Simulation summary

Task: estimate the PW91 result for CdI2-type rhodium ditelluride.
Answer: density of states within about 0.2 eV of the Fermi level 0.532 states/eV per atom and mean Fermi velocity 6.488 10⁵ m/s

Task: estimate the PBEsol result for a two-dimensional crystal of TiPO3.
Answer: lattice constant a 4.859 Å, mean distance to the nearest neighbour 1.678 Å and height between the outermost atoms 2.788 Å

Task: estimate the SevenNet-l3i5 (machine-learned potential) result for NiSi2 (Fm-3m).
Answer: shear modulus (Hill average) 17.16 GPa, Young's modulus (Hill average) 49.65 GPa, elastic constant C11 169.9 GPa, elastic constant C12 147.7 GPa, elastic constant C44 22.98 GPa and Poisson's ratio (Hill average) 0.447

Q: What does PBE give for In2GaAlN4 (Fmm2)?
A: The volume is 13.4 Å³/atom.

Task: estimate the MACE-MPA-0 (machine-learned potential) result for SrGa2TiO6 (P4/mmm).
Answer: lowest optical phonon at the zone centre (negative if imaginary) -316.2 cm⁻¹

Task: estimate the MACE-MPA-0 (machine-learned potential) result for hexagonal close-packed palladium.
Answer: lowest optical phonon at the zone centre (negative if imaginary) 69.68 cm⁻¹

Task: estimate the PBE+D3(BJ) result for 2H-WSe2 (P63/mmc) (+2% uniaxial strain along [1-100], other dimensions held).
Answer: calculated smallest direct gap 1.442 eV
Measurements on unstrained WSe2 (2H, P63/mmc) find a smallest direct gap of 1.71 eV (77 K, A exciton transition energy, exciton binding not added).

Q: What does LDA give for γ-InSe (R3m) (-1% uniaxial strain along [0001])?
A: The lowest optical phonon at the zone centre (negative if imaginary) is 39.60 cm⁻¹.